Relaxed structures from a DFT study of the reaction Co(Me-amd)2* → Co(CH3NC(CH3)NCH2)(Me-amd)* + H* on Co/Si-terminated CoSi(100) precovered with 6.4 Cl per nm²

They can include metastable forms and reference structures, such as a clean host or a free molecule. Learned potentials proposed many of the starting structures, and made any amorphous part.

A slab (Cl10Co64Si64), relaxed in rev-vdW-DF2 with the first 64 atoms held:
138
Lattice="12.4992 0 0 0 12.4992 0 0 0 27.5" pbc="T T F"
Co 0 2.219 6
Co 6.25 2.219 6
Co 3.125 5.344 6
Co 9.374 5.344 6
Co 0 8.469 6
Co 6.25 8.469 6
Co 3.125 11.594 6
Co 9.374 11.594 6
Si 0.983 0 6.055
Si 7.232 0 6.055
Si 4.107 3.125 6.055
Si 10.357 3.125 6.055
Si 0.983 6.25 6.055
Si 7.232 6.25 6.055
Si 4.107 9.374 6.055
Si 10.357 9.374 6.055
Si 4.687 0.58 6.874
Si 10.937 0.58 6.874
Co 2.468 1.562 6.929
Co 8.718 1.562 6.929
Si 1.562 3.704 6.874
Si 7.812 3.704 6.874
Co 5.593 4.687 6.929
Co 11.842 4.687 6.929
Si 4.687 6.829 6.874
Si 10.937 6.829 6.874
Co 2.468 7.812 6.929
Co 8.718 7.812 6.929
Si 1.562 9.954 6.874
Si 7.812 9.954 6.874
Co 5.593 10.937 6.929
Co 11.842 10.937 6.929
Co 4.687 2.468 8.21
Co 10.937 2.468 8.21
Co 1.562 5.593 8.21
Co 7.812 5.593 8.21
Co 4.687 8.718 8.21
Co 10.937 8.718 8.21
Co 1.562 11.842 8.21
Co 7.812 11.842 8.21
Si 0.58 1.562 8.264
Si 6.829 1.562 8.264
Si 3.704 4.687 8.264
Si 9.954 4.687 8.264
Si 0.58 7.812 8.264
Si 6.829 7.812 8.264
Si 3.704 10.937 8.264
Si 9.954 10.937 8.264
Co 5.344 0 9.138
Co 11.594 0 9.138
Si 3.125 0.983 9.084
Si 9.374 0.983 9.084
Co 2.219 3.125 9.138
Co 8.469 3.125 9.138
Si 0 4.107 9.084
Si 6.25 4.107 9.084
Co 5.344 6.25 9.138
Co 11.594 6.25 9.138
Si 3.125 7.232 9.084
Si 9.374 7.232 9.084
Co 2.219 9.374 9.138
Co 8.469 9.374 9.138
Si 0 10.357 9.084
Si 6.25 10.357 9.084
Co 0.02 2.227 10.414
Co 6.263 2.216 10.418
Co 3.122 5.346 10.439
Co 9.396 5.361 10.416
Co 0.012 8.468 10.426
Co 6.278 8.47 10.416
Co 3.128 11.584 10.418
Co 9.393 11.584 10.411
Si 4.111 3.117 10.476
Si 10.367 3.135 10.47
Si 0.986 6.242 10.531
Si 7.244 6.254 10.483
Si 4.115 9.363 10.468
Si 10.36 9.357 10.491
Si 0.978 12.479 10.482
Si 7.237 12.496 10.471
Si 4.699 0.559 11.309
Si 10.935 0.559 11.306
Co 2.479 1.531 11.306
Co 8.726 1.54 11.282
Si 1.578 3.675 11.342
Si 7.823 3.684 11.283
Co 5.607 4.669 11.307
Co 11.864 4.685 11.326
Si 4.71 6.8 11.319
Si 10.941 6.801 11.343
Si 1.566 9.923 11.331
Si 7.834 9.938 11.311
Co 5.612 10.914 11.323
Co 11.853 10.897 11.348
Co 2.494 7.772 11.391
Co 8.724 7.791 11.386
Co 4.709 2.468 12.592
Co 10.96 2.494 12.56
Co 7.866 5.569 12.567
Co 4.773 8.748 12.556
Co 10.941 8.694 12.593
Co 1.55 11.832 12.607
Co 7.843 11.875 12.564
Co 1.591 5.532 12.71
Si 3.684 10.924 12.723
Si 0.574 1.497 12.752
Si 6.829 1.519 12.828
Si 3.753 4.595 12.782
Si 9.973 4.672 12.821
Si 0.557 7.848 12.772
Si 6.854 7.774 12.805
Si 9.963 10.913 12.763
Co 8.459 3.043 13.38
Si 6.353 4.006 13.441
Co 11.576 12.421 13.43
Si 3.19 0.879 13.473
Si 9.436 0.942 13.508
Co 2.229 2.944 13.488
Si 0.009 3.971 13.545
Co 5.371 6.11 13.497
Co 11.599 6.122 13.532
Co 2.294 9.293 13.483
Co 8.478 9.349 13.508
Si 6.351 10.286 13.521
Co 5.295 12.433 13.466
Si 3.347 7.256 13.569
Si 9.461 7.173 13.699
Si 0.091 10.284 13.73
Cl 2.159 6.191 14.977
Cl 10.49 0.483 15.419
Cl 1.024 3.204 15.409
Cl 5.624 11.2 15.392
Cl 8.581 6.585 15.511
Cl 5.332 6.316 15.65
Cl 2.753 9.487 15.585
Cl 8.644 9.909 15.575
Cl 11.672 6.083 15.687
Cl 12.013 9.922 15.703
